Calculated properties

With MACE-MPA-0 (machine-learned potential), we obtain for ScBSO2 (Cc, monoclinic) (remark: doubtful: the cell and its end members may not have kept one structure) an energy of mixing from ScBO3 and ScBS3 in the R-3c structure of 41.68 meV/atom.